Task: estimate the RPBE on rescaled rev-vdW-DF2 geometries result for a single Al-for-Co substitution in the surface plane of CoSi2(110) with mixed Co/Si termination (remark: the same calculation in rev-vdW-DF2 missed its lab check on pure metals).
Answer: formation energy of substitutional Al on the Co site, referenced to solid Al and ferromagnetic solid Co 0.75 eV and segregation energy relative to the equivalent site 3.8 Å below the surface (negative if this site is favored) -1.51 eV